DFT results

compound, space group, case, functional, remark, result
m-zirconia, -, "F at the O position neighboring F at an interstitial site, charge -1, spin 1/2, on the O site with 3 Zr at a mean 2.09 Å, about C1 symmetry, nucleus: Zr with 7 O at 2.07 to 2.32 Å, 3.37 Å from the atom with the most spin", hybrid DFT (HSE06), "hardly checked against measurements for such a metal; much of the isotropic part may be the PAW potential's error; the isotropic part is numerically unsure by about 3 MHz; the orbital term is left out, and may be large; the isotropic part lacks core polarization", ⁹¹Zr isotropic hyperfine coupling constant 15.9 MHz
wurtzite beryllium oxide, No. 186, "B at the Be position, q = -3", DFT (r2SCAN), -, QTAIM charge of a single Be atom 2.4 Å away from the defect centre 1.72 e; QTAIM charge of a single O atom 2.4 Å away from the defect centre -1.68 e; average Bader charge of 2 Be atoms 2.5 Å from the defect center 1.70 e; QTAIM charge of a single Be atom 2.6 Å away from the defect centre 1.71 e; QTAIM charge of a single O atom 2.7 Å away from the defect centre -1.74 e; QTAIM charge of a single O atom 2.8 Å away from the defect centre -1.73 e
TiF adsorbed on Al-terminated γ-TiAl(110) precovered with 17.5 Al per nm², -, slab cell with a surface area of 1.37 nm², rev-vdW-DF2, -, net atoms-in-molecules (AIM) charge of the adsorbate 0.47 e; ΔΦ_ads 0.35 eV; top harmonic vibrational frequency of the adsorbed species 684 1/cm
amorphous In-Zn oxide (In:Zn = 1:5), -, "O atom (neighbours Zn at 1.99 Å (which has 4 O), Zn at 2.01 Å (3 O), Zn at 2.02 Å (4 O), In at 2.19 Å (5 O); 2.57 Å from the defect) at an O vacancy with one H 3.3 Å away (charge 0; as H on metal; the missing O was bonded to 4 Zn; the metals nearest to the vacant site are In at 1.8 Å, Zn at 2.0 Å, Zn at 2.1 Å, In at 2.5 Å and Zn at 3.4 Å)", DFT (r2SCAN), not checked against measurements; a learned potential made the glass; it may ionize in a larger cell; this form is never the stable one in HSE06, A_iso(¹⁷O) -69.2 MHz; principal ¹⁷O hyperfine coupling constant of smallest magnitude -58.4 MHz; ¹⁷O hyperfine principal value (intermediate in magnitude) -58.6 MHz; ¹⁷O hyperfine principal value (largest in magnitude) -90.6 MHz